Simulation summary

a-InGaZnO4 (cooling rate 3 K/ps), Zn atom (bonded to 4 O at 1.98 to 2.10 Å), defect-free, quenched sample 4 by r2SCAN (remark: such values missed their lab check; a learned potential made the glass) → QCC C_Q for Zn-67 -22.9 MHz, asymmetry parameter of the nuclear quadrupole interaction 0.44
cleavage of the Si–N bond of the silicon nitride cluster model Si(NHSiH3)3-NH2 by HCl in aqueous solution, 3 further explicit waters, etchant at 1 mol/L, its parts already together, associative path by B3LYP-D4/C-PCM (remark: this method missed its lab check; ωB97M-V's Si-N barriers are far below those from measured etch rates) → Gibbs free energy increase at 25 °C between the two points that define the ωB97M-V barrier 77.4 kJ/mol
ZrO2, tetragonal, S.G. P42/nmc, 6.25% of cation sites occupied by Si, clamped to the polar phase's (001) plane at +2% biaxial strain, in its own lowest orientation, one quasi-random Zr30Si2O64 cell by LDA (remark: not checked against measurements; the tetragonal cell is distorted, and is tetragonal only on average) → minimum pseudocubic lattice parameter 4.965 angstrom, intermediate pseudo-cubic cell parameter 5.104 angstrom, pseudocubic long-axis length 5.342 angstrom
hydrogenated amorphous silicon carbide (a-SiC:H, 42 at.% H, Si40C44H60 cell), reaction Si-Si + HCl → Si-Cl + H-Si of one molecule with one Si-Si bond, at one 2.39 Å bond picked as typical, with the attacked Si bonded to 1 H, 2 C and 1 Si, and the leaving Si to 2 C and 2 Si at angles of 95°, 115° and 130° to the bond by r2SCAN on r2SCAN+rVV10 geometries (remark: the same calculation in r2SCAN+rVV10 missed its lab check on reaction energies; the glass is a bond-switching model) → ΔE_rxn (vs. free molecule + empty glass, negative = favourable) 0.61 eV